[DFT (PBEsol)] ordered Ga0.375Al0.625P0.25As0.75 (No. 160), substitutional In on the Al site (site 4 of 5), 1-in-15 replacement: substitution energy = 0.6 eV
[hybrid DFT (HSE06)] Sc2K2As2O (No. 139), substitutional Ba on the K site, 1-in-10 replacement (remark: doubtful: it includes the strain energy of another functional's geometry): substitution energy = -1.0 eV
[PET-OMat-S (machine-learned potential)] AlCu4Sr2Ge3 (No. 21), substitutional Ni on the Cu site (site 3 of 3), 1-in-12 replacement: substitution energy = -0.4 eV
[DFT (r2SCAN)] Cd7Se2Te5 (No. 160), substitutional Hg on the Cd site (site 4 of 7), 1-in-21 replacement: substitution energy = 1.0 eV
[DFT (r2SCAN)] RuCaSr2O6 (No. 14), substitutional Bi on the Ru site, 1-in-4 replacement: substitution energy = 1.2 eV
[DFT (PBEsol)] AlFe8Nb2Ta (No. 156), substitutional Co on the Fe site (site 2 of 4), 1-in-24 replacement (remark: doubtful): substitution energy = 0.0 eV
[r²SCAN+SOC] Rh2MoTi3 (No. 164), substitutional Ag on the Rh site (next to 8 Ti), 1-in-12 replacement (remark: doubtful: it includes the strain energy of another functional's geometry): substitution energy = 2.6 eV
[PET-MAD-S 1.6 (machine-learned potential)] NbKO3 (No. 227), substitutional Cs on the K site, 1-in-8 replacement: substitution energy = 0.4 eV
[PET-MAD-S 1.6 (machine-learned potential)] Nb2Si3C5 (No. 156), substitutional B on the C site (site 3 of 5), 1-in-20 replacement: substitution energy = 1.3 eV
[hybrid DFT (HSE06)] Zr3AlN2 (P63/mmc), Nb substituting for Zr (6-fold site), 1 in 24: substitution energy = 1.6 eV
[DFT (PBEsol)] r-Al2Ti, substitutional Bi on the Ti site, 1-in-8 replacement: substitution energy = 3.3 eV
[DFT (PBEsol)] double perovskite RuLa2NaO6, substitutional Mg on the Na site, 1-in-4 replacement (remark: not the ground state): substitution energy = -2.1 eV
[mBEEF] Y2CI2 (R-3m), Ge substituting for C, 1 in 7 (remark: doubtful: it includes the strain energy of another functional's geometry): substitution energy = -0.5 eV
[DFT (PBEsol)] SnGe2Si5 (Pmm2), Ga substituting for Ge (site 2 of 2), 1 in 8: substitution energy = 0.4 eV
[PET-OMat-S (machine-learned potential)] TaLaBa2O6 (No. 148), substitutional K on the La site, 1-in-4 replacement: substitution energy = 8.1 eV
[hybrid DFT (HSE06)] InSbSe2 (No. 166), substitutional P on the Se site, 1-in-14 replacement (remark: doubtful: it includes the strain energy of another functional's geometry): substitution energy = 0.9 eV
[BEEF-vdW] MoAl5 (R-3c), Au substituting for Mo, 1 in 8: substitution energy = 2.2 eV
[r²SCAN+D3(BJ)+SOC] Pt4BaGe12 (No. 204), substitutional Ag on the Pt site, 1-in-8 replacement: substitution energy = 1.9 eV
[DFT (r2SCAN)] In2Te3 (No. 8), substitutional Sb on the Te site (3-fold site), 1-in-21 replacement (remark: doubtful: it includes the strain energy of another functional's geometry): substitution energy = 1.0 eV
[r²SCAN+rVV10+SOC] Bi2Ba5P (No. 2), substitutional C on the P site, 1-in-4 replacement (remark: doubtful: it includes the strain energy of another functional's geometry): substitution energy = 4.5 eV
[hybrid DFT (HSE06)] NbTiC (No. 160), substitutional P on the C site (site 2 of 2), 1-in-8 replacement (remark: doubtful: it includes the strain energy of another functional's geometry): substitution energy = 0.9 eV
[hybrid DFT (HSE06)] MgSiPAs (No. 24), substitutional Se on the As site, 1-in-10 replacement (remark: doubtful: it includes the strain energy of another functional's geometry): substitution energy = 0.6 eV
[DFT (r2SCAN)] Cu6Pd5Pt (No. 12), substitutional Au on the Cu site (next to 6 Pd and 2 Pt), 1-in-18 replacement: substitution energy = 0.4 eV
[r²SCAN+D3(BJ)] Cd3Ag3Mg2 (No. 187), substitutional Au on the Cd site, 1-in-9 replacement (remark: doubtful: it includes the strain energy of another functional's geometry): substitution energy = -0.7 eV